rhombohedral Mn$_3$Ge$_2$ (R$\bar{3}$m, #166) was studied in PBEsol, where its lattice constant a equals 4.997 Å, its lattice constant c equals 17.99 Å, its density equals 7.944 g/cm³, its mean distance to the nearest neighbour equals 2.459 Å and its shortest distance between two atoms equals 2.448 Å.
Within PBEsol, monoclinic W$_2$HfTiSi$_2$Ge$_6$ (C2, #5) is found to have a formation energy of -0.28 eV/atom.
Within SevenNet-0 (machine-learned potential), rhombohedral Sc$_2$AsO (R$\bar{3}$m, #166) (remark: doubtful: it relaxed to a cell whose proportions differ from the given one's by over 8%) is found to have a shear modulus (Hill average) of 35.17 GPa, a Young's modulus (Hill average) of 95.81 GPa, an elastic constant C11 of 133.1 GPa, an elastic constant C12 of 87.29 GPa, an elastic constant C13 of 106.5 GPa and an elastic constant C33 of 228.2 GPa.
orthorhombic AgCdHgAlS$_4$ (Ama2, #40) was studied in r2SCAN+D3(BJ), where its mean electron effective mass equals 0.19 m_e.
The Au$_{Fe}$ defect (next to 4 Fe and 4 Ga) in D03 Fe$_3$Ga (site fraction 1/24) was studied in optPBE-vdW, where its density of states within about 0.4 eV of the Fermi level equals 0.916 states/eV per atom, its spin polarisation near the Fermi level equals -37.34 %, its net spin moment of the cell equals 48.26 μB and its largest spin moment on one atom equals 2.428 μB.
Within rVV10, the neutral V$_{H}$ defect in tetragonal antiperovskite Li$_2$HOCl (40-atom host supercell, chemical potentials taken from the elemental phases) is found to have a formation energy of 2.77 eV.
The Cd$_{In}$ defect in orthorhombic Sc$_2$InN$_3$ (Pmmm, #47) (site fraction 1/4) was studied in r2SCAN, where its substitution energy equals 1.76 eV.
Within r2SCAN+SOC, the neutral Cu$_{S}$ defect (6-fold site) in trigonal Nb$_2$CuCS$_2$ (P3m1, #156) (24-atom host supercell, chemical potentials taken from the elemental phases) is found to have a formation energy of 3.09 eV.
Within HSE06, a neutral Au vacancy in Ba3Pd4Au4 (I-42m) (33-atom cell) is found to have a density of states within about 0.4 eV of the Fermi level of 0.168 states/eV per atom.
The Cr$_{Ca}$ defect in scheelite-type CaMoO$_4$ (site fraction 1/4) was studied in PBEsol, where its net spin moment of the cell equals 4 μB and its largest spin moment on one atom equals 3.002 μB.
A (0001) slab of Te-I (15.9 Å thick film) was studied in BLYP, where its calculated band gap equals 0.00 eV. In experiments on bulk Te (P3121), the band gap is 0.32 eV (298 K).
The neutral V$_{Si}$ defect in orthorhombic Ni$_5$Si$_2$ (Cccm, #66) (28-atom supercell) was studied in HSE06, where its density of states within about 0.4 eV of the Fermi level equals 0.415 states/eV per atom.
Within rVV10, the Nb$_{Mo}$ defect in trigonal ZrMoS$_2$Te$_2$ (P3m1, #156) (site fraction 1/4) is found to have a density of states within about 0.4 eV of the Fermi level of 0.462 states/eV per atom.
A (11$\bar{2}$0) slab of rhombohedral Fe$_2$CoNi (R3m, #160) (4.9 Å thick film) was studied in r2SCAN (remark: doubtful: the cells may differ in a second way, such as a distortion that only some of them made, so their differences needn't come from the stated change), where its mean distance to the nearest neighbour equals 2.378 Å, its distance between the film's outermost nuclei equals 3.867 Å and its shortest distance between two atoms equals 2.310 Å.
Within PBEsol, the Sn$_{Bi}$ defect in monoclinic CsKPb$_2$Bi$_2$ (Cm, #8) (site fraction 1/12) (remark: doubtful: this method may have relaxed the cell to another structure than the given one) is found to have a density of states within about 0.4 eV of the Fermi level of 0.298 states/eV per atom.
Within HSE06, a (11$\bar{2}$0) slab of trigonal GaAl$_3$As$_2$Sb$_2$ (P3m1, #156) (4.2 Å thick film) is found to have a calculated smallest direct gap of 2.373 eV.
The neutral Rh$_{Sc}$ defect (8-fold site) in rhombohedral Sc$_3$Rh$_4$Cu (R$\bar{3}$m, #166) (32-atom host supercell, chemical potentials taken from the elemental phases) was studied in r2SCAN, where its formation energy equals 3.32 eV.
The neutral V$_{Br}$ defect in monoclinic NbOBrI$_2$ (C2, #5) (30-atom supercell) was studied in rVV10 (remark: doubtful: differences from other cells or methods may come from unequal k-meshes, smearings or other settings), where its largest spin moment on one atom equals 0.136 μB.
triclinic CaMgP$_2$TeSe$_5$ (P1, #1) was studied in PBE0 (remark: doubtful: it includes the strain energy of another functional's geometry), where its energy of mixing from CaMgP2Se6 and CaMgP2Te6 in the R3 structure equals 4.949 meV/atom.
The (110) surface of Cu2HgSnS4 (Pmn21) (10.1 Å film) was studied in HSE06, where its electron affinity equals 4.20 eV.
tetragonal Li$_2$InSbSe$_4$ (I$\bar{4}$m2, #119) was studied in r2SCAN, where its density of states within about 0.4 eV of the Fermi level equals 0.110 states/eV per atom.
Within PBEsol, rhombohedral Ta$_2$Co$_3$Au$_2$ (R$\bar{3}$m, #166) is found to have a volume of 14.5 Å³/atom.
The (0001) surface of Li2NiO2 (P-3m1) (9.9 Å film) was studied in HSE12s, where its ionization energy equals 4.37 eV.
Within PBEsol, tetragonal Sc$_3$SiN (P4/mbm, #127) (remark: without LO-TO splitting) is found to have a highest zone-center phonon frequency of 538 cm-1.
A (101) slab of tetragonal ZrMnGe$_2$ (P4/nmm, #129) (10.4 Å thick film) was studied in r2SCAN+rVV10 (remark: doubtful: it includes the strain energy of another functional's geometry), where its surface energy equals 1.80 J/m2.
A sheet of TiSn3S7Se (Pm) (1 layer) was studied in HSE06+D3, where its electron affinity equals 5.65 eV.
A (100) slab of orthorhombic Ga$_2$STe$_2$ (Imm2, #44) (10.3 Å thick film) was studied in r2SCAN, where its ionization energy equals 5.59 eV.
Within HSE06, the Ir$_{Co}$ defect (site 2 of 3) in tetragonal Co$_5$Cu$_2$Al$_7$ (P4/mmm, #123) (with 20% iridium) is found to have a spin polarisation near the Fermi level of -3.78 %, a net spin moment of the cell of 3.02 μB and a largest spin moment on one atom of 1.128 μB.
Barium incorporated on the thorium sublattice in Th₂Al₂C₃ (Pnnm) (on 1 of 8 sublattice sites) was studied in r2SCAN+SOC, where its density of states within about 0.4 eV of the Fermi level equals 0.287 states/eV per atom.
Within PBEsol+DMFT, a (110) slab of tetragonal Ti$_5$WMn$_4$ (P4/mmm, #123) (4.2 Å thick film) is found to have a largest lasting moment of a d shell in the paramagnet of 0.847 μB, a largest instantaneous moment of a d shell of 2.201 μB and a mass enhancement of the quasiparticles of 1.587.
Within HSE12s, a (11$\bar{2}$0) slab of hexagonal VMoN$_2$ (P$\bar{6}$m2, #187) (7.0 Å thick film) (remark: doubtful: it includes the strain energy of another functional's geometry) is found to have a surface energy of 2.80 J/m2.
Within PBEsol+DMFT, the neutral Ir$_{Mg}$ defect in cubic MgFeIr$_2$ (Fm$\bar{3}$m, #225) (32-atom supercell) is found to have a largest lasting moment of a d shell in the paramagnet of 2.853 μB and a largest instantaneous moment of a d shell of 3.017 μB.